Computed values

Calculations on In3GaAs3Sb in Pm with r2SCAN yield a calculated gap between filled and empty levels of 0.000 eV.
Calculations on In2SeS in Pmn21 with r²SCAN+D4 (remark: doubtful: it relaxed to a cell whose proportions differ from the given one's by over 8%) yield a mean electron effective mass of 0.27 electron masses.
Calculations on Ga2AlNAs2 in Cm with mBEEF yield a density of states within about 0.2 eV of the Fermi level of 0.018 states/eV per atom.
With HSE06, we obtain for the (10-10) surface of Sc4RhPd2Ga in R-3m (4.0 Å film) (remark: doubtful: it includes the strain energy of another functional's geometry) a surface energy of 1.5 J/m².